| Formula | Space group | Case | Method | Remark | Result | measured |
|---|---|---|---|---|---|---|
| ScGaAl2N4 | P4mm | +2% uniaxial strain along [001] | PBE0 | - | calculated direct gap Eg,dir 2.624 eV | - |
| α-quartz SiO₂ | P3₁21 | under uniaxial strain of +3.6% in the [0001] direction, other dimensions fixed | PET-MAD-S 1.6 (machine-learned potential) | - | elastic strain energy 5.273 meV per atom; uniaxial stress σ (positive in tension) 3.621 GPa | - |
| NaCl-type SrTe | - | - | DFT (PBEsol) | - | volume 36.2 Å3/atom | - |
| antifluorite Na₂Se | - | -3% uniaxial deformation along [001] | DFT (PBEsol) | without LO-TO splitting | ω_max(Γ) 189 cm^-1 | - |
| NiAgCu₂ | P4/mmm | - | DFT (PBEsol) | - | bulk resistivity at room temperature 3.2 μΩ-cm | - |
| W₂MoC₃ | P6̄m2 | - | DFT (r2SCAN) | - | basal-plane ρλ 20.91 10⁻¹⁶ Ω m²; (ρλ)_c 27.94 10⁻¹⁶ Ω m²; ν (Hill average) 0.212; polycrystalline P-wave velocity 7.555 km/s; speed of sound (shear waves, polycrystal) 4.566 km/s; Debye temperature from elastic constants 688.6 K | - |
| ZB InP | - | (001) in-plane biaxial strain of -0.75% | DFT-LDA | - | reciprocal of the direction-averaged inverse hole effective mass 0.092 m0 | unstrained InP (sphalerite, F-43m): hole mass = 0.4 m_e |
| B₂NP | Amm2 | -4.5% uniaxial deformation along [100] | PBE+D3 | - | volume 10.4 Å3/atom | - |